Computed values

Q: What does r2SCAN give for VN (vanadium nitride) (space group Fm-3m) (under (001)[110] shear, all other stress components relaxed) (remark: in r2SCAN the structure is unstable, or nearly so, even before it's strained; run without spin, though a magnetic state lies lower at the highest stress)?
A: The d(V–N) of the most stretched bond at shear strain γ = 0% is 2.050 Å, the d(V–N) of the most stretched bond at shear strain γ = 1.4% is 2.050 Å, the d(V–N) of the most stretched bond at shear strain γ = 3.5% is 2.052 Å, the d(V–N) of the most stretched bond at shear strain γ = 7% is 2.058 Å, the d(V–N) of the most stretched bond at shear strain γ = 10.5% is 2.068 Å and the d(V–N) of the most stretched bond at shear strain γ = 14% is 2.082 Å.